Simulation summary

[HSE06] Sc6P3As2Sb [P-1]: near-Fermi-level density of states (DOS, window half-width ≈ 0.4 eV) = 0.103 states/eV per atom
[HISS] Cu2Rh4Sc2B [I4/mmm], aluminum dopant on a boron site, 1 out of 4: near-Fermi-level density of states (DOS, window half-width ≈ 0.4 eV) = 0.179 states/eV per atom
[OFR2] V5Si [Cmmm]: near-Fermi-level density of states (DOS, window half-width ≈ 0.4 eV) = 1.022 states/eV per atom
[r²SCAN+SOC] Nb2Pt9Au [P4/mmm], neutral Nb vacancy, 24-atom cell: near-Fermi-level density of states (DOS, window half-width ≈ 0.4 eV) = 0.732 states/eV per atom
[r²SCAN+SOC] Mo7TiN8 [P-6m2], antimony dopant on a molybdenum site (site 3 of 4), 4.76% Sb substitution: near-Fermi-level density of states (DOS, window half-width ≈ 0.4 eV) = 0.383 states/eV per atom
[PBEsol] VTiCrSe4 [P1], neutral selenium monovacancy (next to 1 Cr, 2 Ti and 1 V), 35-site supercell (remark: doubtful: it relaxed to a cell whose proportions differ from the given one's by over 8%): near-Fermi-level density of states (DOS, window half-width ≈ 0.4 eV) = 0.667 states/eV per atom, spin polarisation of the electronic states near the Fermi level = 4.53 %, net magnetic moment of the simulation cell (spin only) = 17.94 μB, highest spin magnetic moment among all atomic sites = 2.800 μB
[AM05] BiSnAu3In4 [P3m1], germanium dopant on an indium site (site 4 of 4), 1 out of 16: near-Fermi-level density of states (DOS, window half-width ≈ 0.4 eV) = 0.365 states/eV per atom
[PBEsol] Zr2Hf3C2N3 [Cm], neutral zirconium monovacancy (next to 6 N), 30-site supercell: near-Fermi-level density of states (DOS, window half-width ≈ 0.4 eV) = 0.200 states/eV per atom